{"formula": "trigonal Ag2CaS2", "sg": "P-3m1, No. 164", "case": "Hg_Ag, on 1 of 18 sublattice sites", "xc": "r2SCAN+D3(BJ)", "total spin magnetic moment of the cell [μB]": 0.926, "maximum site-projected spin moment [μB]": 0.192}
{"formula": "Mn2Rh3Ge", "sg": "P-3m1", "xc": "BEEF-vdW", "remark": "doubtful: it includes the strain energy of another functional's geometry", "enthalpy of formation [eV per atom]": -0.39}
{"formula": "orthorhombic Zn3NiLa2", "sg": "Pmm2, No. 25", "case": "Cd_Zn (next to 1 Ni and 2 Zn), on 1 of 12 sublattice sites", "xc": "DFT (PBEsol)", "DOS within ~0.4 eV of E_F [states/eV per atom]": 0.788}
{"formula": "monoclinic FeAsO4", "sg": "C2, No. 5", "case": "neutral As_i, periodic cell with 24 atoms", "xc": "DD-RSH-CAM", "calculated electronic gap between occupied and empty levels [eV]": 3.838, "total spin magnetic moment of the cell [μB]": 1, "maximum site-projected spin moment [μB]": 4.220}
{"formula": "Pt7Sn", "sg": "Fm-3m", "case": "Pd substituting for Pt (next to 12 Pt), 1 in 28", "xc": "DFT (r2SCAN)", "DOS within ~0.4 eV of E_F [states/eV per atom]": 0.955}
{"formula": "cubic PtSe2", "sg": "Pa-3, No. 205", "xc": "hybrid DFT (HSE06)", "DOS within ~0.4 eV of E_F [states/eV per atom]": 0.470}
{"formula": "orthorhombic NiTeO4(110) slab", "sg": "Imma, No. 74", "case": "8.5 Å thick layer", "xc": "hybrid DFT (HSE06)", "remark": "not the ground state", "electron affinity χ [eV]": 5.13}
{"formula": "scheelite-type BaWO4", "sg": "I41/a", "case": "Se substituting for O, 6.25% Se", "xc": "hybrid DFT (HSE06)", "lattice parameter c [Å]": 13.19, "average distance from the dopant atom to the nearest neighboring atom [Å]": 2.312, "relative change in volume per atom [%]": 6.692}
{"formula": "Ti3CrN4", "sg": "R-3m", "case": "(11-20) surface, 5.9 Å film", "xc": "DFT (PBEsol)", "remark": "doubtful", "average distance from each atom to its closest neighbor [Å]": 1.957, "slab thickness between the outermost nuclei [Å]": 4.422, "minimum atomic pair distance r_min [Å]": 1.883}
{"formula": "triclinic Sr4Ba2Te5S", "sg": "P-1, No. 2", "xc": "DFT (PBEsol)", "static dielectric constant κ": 13.6}
{"formula": "cubic Laves phase Co2Yb", "xc": "DFT (PBEsol)", "remark": "doubtful", "DOS within ~0.4 eV of E_F [states/eV per atom]": 2.657}
{"formula": "Mo3N2", "sg": "R-3c", "case": "(10-11) surface, 4.2 Å film", "xc": "r2SCAN+SOC", "DOS within ~0.2 eV of E_F [states/eV per atom]": 0.544}